copper chromium diselenide (R3m), element: Cu by DFT (r2SCAN) => mean binding energy of the Cu 0.45 eV per atom, swelling with the Cu, against the emptied crystal 18.1 %, energy above rivals with all the Cu removed 67 meV per atom, mean binding energy of Cu 0.45 eV, energy above rivals once emptied of Cu 67 meV per atom
CuCrP2Se6 (C2) by r2SCAN+rVV10 => mean binding energy of the Cu 0.83 eV per atom, swelling with the Cu, against the emptied crystal 1.0 %, energy above rivals with all the Cu removed 21 meV per atom, energy above rivals once emptied of Cu 21 meV per atom, mean binding energy of Cu 0.83 eV